Simulation summary

Within HSE, NaBiTe2 (R-3m) is found to have a calculated VBM–CBM gap of 1.6 eV.